Simulation summary

We ran r2SCAN on r2SCAN+rVV10 geometries on intact adsorbed Ta(NtBu)(NEt2)3 on amorphous Al2O3 surface at a coverage of 7.2 OH per nm² (adsorbed at an areal density of 0.45/nm²) (remark: one small patch, and a learned potential made the glass; the surface is metastable, as it has a lower form; at best metastable, as a reacted form is lower) and found that its adsorbate-induced vacuum level shift relative to the adsorbate-free surface is -0.01 eV.
When intact adsorbed MoO2Cl2 on hydroxylated monoclinic HfO2(001), with 7.6 bridging OH per nm² (coverage 0.95 per nm²) is calculated with r2SCAN on r2SCAN+rVV10 geometries, the adsorbate-induced vacuum level shift relative to the adsorbate-free surface is 0.58 eV.
We ran r2SCAN on r2SCAN+rVV10 geometries on the adsorbed product of the step N-H* + Zr(NEtMe)4 → N-Zr(NEtMe)3* + HNEtMe on β-Si3N4 (0001) facet functionalized with NH2 at 6.0/nm² and NH at 6.0/nm² (adsorbed at an areal density of 0.67/nm²) (remark: the product may have lower forms) and found that its adsorbate-induced vacuum level shift relative to the adsorbate-free surface is 0.52 eV.
When the adsorbed product of the step Si-H* + Cu(dmap)2 → Si-Cu(dmap)* + Hdmap (dmap = 1-dimethylamino-2-propoxo) on H-covered Si(100)-p(2×1) with all dimers doubly occupied (one H per dimer Si) (adsorbed at an areal density of 0.85/nm²) is calculated with r2SCAN on r2SCAN+rVV10 geometries (remark: the product may have lower forms), the adsorbate-induced vacuum level shift relative to the adsorbate-free surface is -0.71 eV.
When intact adsorbed O3 on bare GaN (10-10) substrate (adsorbed at an areal density of 1.01/nm²) is calculated with r2SCAN on r2SCAN+rVV10 geometries (remark: at best metastable, as a reacted form is lower), the adsorbate-induced vacuum level shift relative to the adsorbate-free surface is 0.81 eV.
When intact adsorbed 1,2,4-triazole on trimethylsilylated α-cristobalite SiO2(101) (2.4 OSiMe3/nm², 2.4 OH/nm²) (adsorbed at an areal density of 0.61/nm²) is calculated with r2SCAN on r2SCAN+rVV10 geometries (remark: one of several forms of this termination), the adsorbate-induced vacuum level shift relative to the adsorbate-free surface is 0.15 eV.